Calculated properties

formula, system, method, remark, ⁶⁷Zn quadrupole coupling C_Q (eQV_zz/h) [MHz]
amorphous InGaZnO4, "Zn atom (bonded to 4 O; to 5 O without the defect; 2.32 Å from the defect) at an O vacancy (charge +2; the missing O was bonded to 3 In and 1 Zn; nearest metals In at 2.2 Å, Zn at 2.3 Å, In at 2.4 Å, In at 2.6 Å and Ga at 3.1 Å)", LAK on r2SCAN geometries, such values missed their lab check; a learned potential made the glass, -20.1
"amorphous multicomponent oxide with In, Ga and Zn cations in a mole ratio of 3:1:2", "Zn atom (bonded to 4 O at 1.96 to 2.02 Å), no defects, quench #1", r2SCAN with semicore states, such values missed their lab check; a learned potential made the glass, -8.6